Calculated properties

[DFT (LDA)] TiO₂:Al (rutile, 2 Al_Ti + 1 V_O in 16 f.u.), lowest-energy configuration found, (101) film strained 50% of the way to the MoO₂ lattice, space group P1, ideal rutile axes (remark: the same calculation in r2SCAN+rVV10 missed its lab check; the rutile cell can't hold a distortion that may lower it; for one orientation of the dopants; the cell is polar, so this may be a frozen ferroelectric's response; r2SCAN+rVV10 missed a lab check of how strain shifts anatase's soft mode; undoped rutile TiO2 comes out much too soft): soft-mode frequency ωs in the a direction = 77 cm⁻¹, soft-mode frequency (E ∥ b) = 77 cm⁻¹, frequency of the c-polarised soft phonon = 77 cm⁻¹, fraction of the a-axis ionic permittivity due to the soft mode = 0.28, ratio of the soft-mode dielectric strength to the ionic permittivity along b = 0.38, proportion of the ionic dielectric response along c arising from the soft phonon = 0.31
[r²SCAN+rVV10] rutile TiO2 with 1 P for Ti and 1 N for O in 8 formula units, lowest arrangement found, stress-free, space group P1, the ideal rutile cell's axes a ≤ b (remark: this method missed its lab check; the cell is polar, so this may be a frozen ferroelectric's response; undoped rutile TiO2 comes out much too soft): soft-mode frequency ωs in the a direction = 105 cm⁻¹, soft-mode frequency (E ∥ b) = 105 cm⁻¹, frequency of the c-polarised soft phonon = 163 cm⁻¹, fraction of the a-axis ionic permittivity due to the soft mode = 0.10, ratio of the soft-mode dielectric strength to the ionic permittivity along b = 0.12, proportion of the ionic dielectric response along c arising from the soft phonon = 0.19
[DFT-PBEsol] perovskite SrTiO3 with 1 Al for Ti and 1 Nb for Ti in 8 formula units, lowest arrangement found, stress-free, space group Pm, pseudocubic axes a ≤ b ≤ c (remark: the same calculation in r2SCAN+rVV10 missed its lab check; the cell is polar, so this may be a frozen ferroelectric's response; omits the quantum motion that keeps real SrTiO3 non-polar): soft-mode frequency ωs in the a direction = 100 cm⁻¹, soft-mode frequency (E ∥ b) = 99 cm⁻¹, frequency of the c-polarised soft phonon = 65 cm⁻¹, fraction of the a-axis ionic permittivity due to the soft mode = 0.11, ratio of the soft-mode dielectric strength to the ionic permittivity along b = 0.14, proportion of the ionic dielectric response along c arising from the soft phonon = 0.88
[r²SCAN+rVV10] perovskite CaTiO3 with 4 Y for Ca and 4 Al for Ti in 8 formula units, one quasi-random cell, stress-free, space group P1, pseudocubic axes a ≤ b ≤ c (remark: this method missed its lab check; the perovskite cell's tilts and polarity may come from its cation order; the cell is polar, so this may be a frozen ferroelectric's response): soft-mode frequency ωs in the a direction = 199 cm⁻¹, soft-mode frequency (E ∥ b) = 181 cm⁻¹, frequency of the c-polarised soft phonon = 190 cm⁻¹, fraction of the a-axis ionic permittivity due to the soft mode = 0.30, ratio of the soft-mode dielectric strength to the ionic permittivity along b = 0.16, proportion of the ionic dielectric response along c arising from the soft phonon = 0.12